compound, case, functional, work function [eV]
CuCa2O2Br2, 2D slab, DFT (LDA), 5.67